First-principles data

Formula, Symmetry, System, Functional, Remark, Conduction band minimum below the vacuum level [eV]
sodium yttrium bromide (Na3YBr6), P2_1/c, "(010) face, terminated by half a layer of Br, with half a layer of Br, Na, Br, NaY, Br, Na, 2 Br, 2 Br and Na beneath, from the bulk band edges", HSE06, -, 2.30
gold tin fluoride AuSnF6, P-1, "(212) face, F-terminated, with 2 F beneath, from the bulk band edges", HSE06, -, 6.45
magnesium zinc oxide MgZnO2, Pna2_1, "(110) face, ZnO-terminated, with MgO beneath, from the bulk band edges", HSE06, -, 2.99
scandium selenide ScSe2, C2/m, "(201) face, Se-terminated, with Se and Sc beneath, from the bulk band edges", r2SCAN, -, 5.48
Ho2Zn(SO4)2(TeO3)2, P-1, "(011) surface, ending in O over half a plane of S2O2, O, O and Ho, from the bulk band edges", r2SCAN, 4f levels left out, 4.96
silver monofluorophosphate (Ag2PO3F), C2/c, "(100) face, terminated by O (out of OF), with P, O, F (out of OF) and Ag beneath, from the bulk band edges", r2SCAN, -, 5.92
RhTe6Br3, R-3c, "(11-20) surface, ending in Br over Te2Br2, from the bulk band edges", HSE06, -, 4.66
SrVHTeO6, P21/c, "(100) surface, ending in O over VO, from the bulk band edges", r2SCAN, -, 4.50
ZnSe2O5, C2/c, "(110) surface, ending in Se over O, from the bulk band edges", HSE06, -, 2.52
rubidium calcium bromide Rb4CaBr6, R-3c, "(10-11) face, Rb-terminated, with Br beneath, from the bulk band edges", HSE06, -, 1.23
barium lanthanum bismuth oxide Ba2LaBiO6, C2/m, "(11-1) face, O-terminated, with LaBiO2 beneath, from the bulk band edges", r2SCAN, -, 2.58
(001) Be2Sn2As3P surface, C2, "terminated by half a layer of P, with Be beneath, from the bulk band edges", HSE06, -, 3.70
zirconium vanadium oxide ZrVO4, P2/c, "(001) face, O-terminated, with O and ZrV beneath, from the bulk band edges", r2SCAN+U, -, 4.94
cesium lanthanum copper selenide CsLa2CuSe4, Cmcm, "(100) face, CsLa2CuSe4-terminated, with CsLa2CuSe4 beneath, from the bulk band edges", r2SCAN+rVV10, -, 3.06
copper gallium aluminum telluride Cu2GaAlTe4, I-42m, "(103) face, terminated by half a layer of Cu, with Te and Al beneath, from the bulk band edges", r2SCAN+rVV10, -, 4.20
indium aluminum nitride InAl7N8, Cm, "(001) face, Al2N-terminated, with N beneath, from the bulk band edges", HSE06, -, 2.22